Computed values

rev-vdW-DF2 predicts that Ir(EtCp)(chd) adsorbed on Ir(111) precovered with 5.6 NH per nm² (1.61 nm² cell, chd: 1,3-cyclohexadiene) (remark: the layer has a lower arrangement that the search missed; the search may have missed a lower arrangement of the layer) has a net Bader charge of the adsorbate of -0.03 e, an adsorption-induced work function shift Δφ of -0.10 eV and a maximum harmonic vibrational wavenumber of the adsorbate of 3141 cm⁻¹.

harmonic transition-state theory on optB88-vdW//rev-vdW-DF2 gives N₂H₄* → NH₂NH* + H* on Rh(111) precovered with 4.0 NH/nm² (slab area 1.01 × 10⁻¹⁴ cm² per cell) (remark: the same calculation in rev-vdW-DF2 missed its lab check on clean surfaces' barriers; any barrier to entering the layer is left out) a common logarithm of the reaction probability per surface collision from the gas phase at 300 °C, layer blocking not included of -0.5.

TASK on r2SCAN geometries predicts that O-doped GaN (P63mc, 1.39% of N sites substituted, 6.1×10²⁰ cm⁻³) (without spin-orbit coupling, periodic arrangement of neutral dopant atoms, undoped bulk r2SCAN cell dimensions) (remark: not checked against measurements) has a free-electron density normalized to the dopant density (n/N_dop) of 1.

rev-vdW-DF2//r2SCAN+rVV10 predicts that the reaction [C2H3O2]* + Ru(EtCp)(dmpd) → dmpd* + [C2H3O2]Ru(EtCp)* (Ru(EtCp)(dmpd) = (2,4-dimethylpentadienyl)(ethylcyclopentadienyl)ruthenium) at a full inhibitor layer of acetic acid (bound by AcOH → C2H3O2* + ½ H2; 5.6 per nm²), less one molecule per cell, on pristine (100) surface of TiN (1.78 nm² of surface per supercell) (remark: not checked against measurements; from a constrained structure, not a true saddle) has an energy of the transition state with respect to the separated reactants of 3.58 eV and an activation energy from the adsorbed state of 4.59 eV.